First-principles data

When monoclinic TiO(SeO₃) (space group C2/m, monoclinic) is calculated with r2SCAN+D4, the density is 3.95 g/cc and the energy above the convex hull of competing phases is 23 meV per atom.
We ran linear response in r2SCAN on monoclinic Zr₂Tc₂C₃ (space group C2/m, monoclinic) (spin-orbit: if heavy) and found that its electron-phonon coupling strength from r²SCAN with any correction for spin-orbit interaction is 0.33.
We ran Boltzmann transport with scattering in proportion to the density of states (r2SCAN's bands fitted to HSE06's, with spin-orbit coupling) on tetragonal TlCuO (space group I4₁/a, tetragonal) (temperature: 900, bands: hse06, doping: 19) and found that its Seebeck coefficient at 900 K and an electron concentration of 10¹⁹ cm⁻³ (scattering rate proportional to the DOS) is -259 uV/K and its S (p = 10¹⁹ cm⁻³, T = 900 K, 1/τ ∝ DOS) is 497 uV/K.
When cubic Eu₂FeH₆ (space group Fm-3m, cubic) is calculated with r2SCAN, the incompressibility is 60 GPa.
We ran r2SCAN+U on monoclinic Na₂PbNiO₄ (space group C2/m, monoclinic) (temperature: 300) and found that its r2SCAN+U BTE 4ph share of heat-carrying phonon scattering at T = 300 K is 3.5 % and its phonon mean free path at 50% cumulative lattice thermal conductivity at 300 K (BTE, r2SCAN+U) is 37.6 nm.
We ran r2SCAN+rVV10, from the Fermi surface on orthorhombic Sc₃OsC₄ (space group Immm, orthorhombic) and found that its average unscreened plasma frequency is 3.57 eV.
When hexagonal Sc₃Zr₅Ti (space group P-62m, hexagonal) is calculated with r2SCAN, the density is 5.24 g/cc, the energy above the convex hull of competing phases is 39 meV per atom, the atomization energy per atom is 4.99 eV atom⁻¹ and the N(E_F) is 1.00 per eV per atom.
We ran r2SCAN on the (01-11) face of trigonal ScAl₄Ti₅N₁₀ (space group P3m1, trigonal) and found that its γ_surf is 2.36 J/m².
We ran r2SCAN+U on orthorhombic Tl₄TiSnO₆ (space group Pmn2₁, orthorhombic) and found that its net spin moment is 0.00 μB/atom.
We ran r2SCAN+rVV10 on LiPtTe (space group F-43m) and found that its formation energy per atom is -0.65 eV atom⁻¹.
When Mg6B2N (space group P-6m2) (spin-orbit: if heavy) is calculated with linear response in r2SCAN, the electron-phonon coupling strength from r²SCAN with any correction for spin-orbit interaction is 0.58.
When monoclinic Mo₃O₆F₂ (space group P2/m, monoclinic) is calculated with r2SCAN, the net spin moment is 0.07 μB/atom.
When the (10-10) face of hexagonal Mg₂Mn₂Al₄Mo₃O₁₆ (space group P6₃mc, hexagonal) is calculated with r2SCAN, the ionization potential (IP) is 4.22 eV.
When HfTiSi2Te2 (space group P4mm) (spin-orbit: if heavy) is calculated with the Boltzmann equation for a metal (on r2SCAN's electron-phonon coupling, with PBEsol's spin-orbit correction), the phonon-limited electrical resistivity at 300 K (r2SCAN, including any spin-orbit correction) is 21.50 micro-ohm cm, the lowest principal resistivity ρ_min at 300 K (phonon scattering only) is 14.77 micro-ohm cm, the ratio of the largest to the smallest principal resistivity is 16.60, the electron mean free path λ at 300 K (r2SCAN, with any SOC correction) is 14.3 nm, the τ_Drude (300 K, r2SCAN, SOC-corrected where applicable) is 24.1 fs and the electrical resistivity of a square nanowire 8 nm wide at 300 K (r2SCAN, with any SOC correction) is 34.4 micro-ohm cm.
When Ho2Pt (space group Pnma) is calculated with r2SCAN, the formation energy per atom is -1.07 eV atom⁻¹.
We ran r2SCAN on the (01-15) surface of Sr7LaTa6V2O24 (space group R3) and found that its γ_surf is 1.36 J/m².
When cubic YZr₆N₈ (space group Fm-3m, cubic) is calculated with r2SCAN, for the best-conducting or the mean polarisation (remark: above a zero of ε1 at 1.68 eV that is too damped to count), the lowest plasmon energy for the most conductive or the average polarisation is 14.56 eV.
When hexagonal BaGa₁₂O₁₉ (barium hexagallate) (space group P6₃mc, hexagonal) is calculated with r2SCAN, the density is 6.31 g/cc, the energy above the convex hull of competing phases is 0 meV per atom and the atomization energy per atom is 4.99 eV atom⁻¹.
When Ba2LaPN4 (space group P21/m) is calculated with a search for other structures (r2SCAN, from learned potentials' guesses), the energy above this phase of the most stable alternative polymorph from a structure search is -29 meV per atom.
When rhombohedral MgGa₂Se₂Br₂ (space group R-3m, rhombohedral) is calculated with r2SCAN+rVV10, the formation energy per atom is -1.11 eV atom⁻¹.
When Ge3Te2S6 (space group Cccm) is calculated with r2SCAN+rVV10, the lowest of the three principal plasma energies is 0.01 eV, the ratio of the two largest principal plasma energies (smaller/larger) is 0.84, the solar absorption efficiency of a flat surface is 61 %, the visible light transmittance of a film 200 nm thick is 6 %, the −ε′/ε″ (555 nm) is 0.00 and the reflectance at 555 nm is 17 %.
When monoclinic MnFe₃Ga (space group P2₁/m, monoclinic) is calculated with r2SCAN, the formation energy per atom is -0.04 eV atom⁻¹.
We ran r2SCAN+rVV10 on the (01-12) surface of ZrPt3 (space group R-3m) and found that its γ_surf is 2.51 J/m².
When the (301) face of orthorhombic NbRuB (space group Pmma, orthorhombic) is calculated with r2SCAN, the work function is 4.25 eV.
When c-boron nitride is calculated with G₀W₀@r2SCAN, the calculated difference between the direct and fundamental G0W0 band gaps without excitonic effects is 4.97 eV.
When orthorhombic KCuO₂ (potassium cuprate(III)) (space group Pmmm, orthorhombic) (temperature: 300) is calculated with Boltzmann equation in r2SCAN+U, the average lattice thermal conductivity at 300 K from the Boltzmann transport equation with r2SCAN+U is 13.14 W/m-K, the lattice thermal conductivity κ_l along the lowest-conductivity direction, calculated with r²SCAN+U at 300 K is 3.61 W/m-K, the maximum-to-minimum directional phonon thermal conductivity ratio at 300 K from r²SCAN+U is 8.5, the mean phonon Γ/ω (r2SCAN+U, 300 K) is 2.2 % and the wave-like tunneling fraction of the lattice thermal conductivity at 300 K from the Boltzmann transport equation with r2SCAN+U is 1.89 %.
When Cd4SeS3 (space group P-4m2) is calculated with r2SCAN+rVV10, the V/N is 25.8 Å^3/atom.
When rhombohedral Hf₃Ti₂TaN₆ (space group R3m, rhombohedral) is calculated with r2SCAN, the net spin moment is 0.00 μB/atom.
When monoclinic Fe₂O₃ (ferric oxide) (space group C2/m, monoclinic) (element: Fe) is calculated with harmonic phonons (r2SCAN+U, with PBEsol+U's Born charges), the square root of the one-axis MSD of iron atoms at 0 K calculated with r²SCAN+U is 0.0405 Å and the square root of the one-axis MSD of iron atoms at 298 K calculated with r²SCAN+U is 0.078 Å.
When orthorhombic Zn₂PtO₄ (space group Imma, orthorhombic) is calculated with r2SCAN, the density is 8.28 g/cc, the energy above the convex hull of competing phases is 13 meV per atom and the atomization energy per atom is 4.07 eV atom⁻¹.
We ran strained cells' levels (r2SCAN, without spin-orbit coupling) on ZrSnTe3 (space group R-3) and found that its hole deformation potential Ξ_h is 2.2 eV.
When orthorhombic CdAs (space group Pbca, orthorhombic) (temperature: 300) is calculated with Boltzmann equation in PET-MAD, on a structure that the potential relaxed and DFT didn't, the isotropic average of the lattice thermal conductivity κ_l at 300 K from MLP-based BTE calculations is 1.42 W/m-K, the κ_ph at 300 K along the most thermally conductive direction, from the BTE using a machine learning potential (MLP) is 1.59 W/m-K, the lattice contribution to the thermal conductivity at 300 K, minimized over direction (Boltzmann equation, ML interatomic potential) is 1.27 W/m-K, the ratio of maximum to minimum directional lattice thermal conductivity at 300 K from the Boltzmann transport equation with a machine learning interatomic potential is 1.25, the isotopically pure mean κ_L at 300 K (MLIP, BTE) is 1.42 W/m-K and the average phonon linewidth-to-frequency ratio at 300 K from the Boltzmann transport equation with a machine-learned interatomic potential is 3.61 %.